First-principles data

(110)-oriented Ga2SnTe surface (I-42d), 6.5 Å thick layer
functional: PET-OMat-S (machine-learned potential)
E_surf: 0.4 J/m^2

(101)-oriented V5W4Cr surface (P4/mmm), 11.8 Å thick layer
functional: HSE06
remark: doubtful: it includes the strain energy of another functional's geometry
E_surf: 3.6 J/m^2